| Formula | Case | Functional | Remark | Zr 3d5/2 binding energy (referenced to the vacuum level of the adsorbate-free surface, calibrated to one measured line) [eV] |
|---|---|---|---|---|
| surface-hydroxylated m-ZrO$_{2}$(-111) (4.5 OH_br/nm²) | surface Zr atom (bonded to 6 O, and to N of the adsorbate; 1.3 Å below the adsorbate-free surface's top heavy atom) beside the adsorbed product of the step O-H* + O-Zr(C5H5)(NMe2)2* → (O)2Zr(C5H5)(NMe2)* + HNMe2 (earlier: ZrCp(NMe2)3 binds at O-H and loses NMe2 as HNMe2), adsorption density 0.75 nm⁻² | r2SCAN ΔSCF on r2SCAN+rVV10 geometries | its lab check passed, but had no case like this; its calibration, in a metal, may not carry over; the product may have lower forms; less sure for a transition metal in a compound | 186.08 |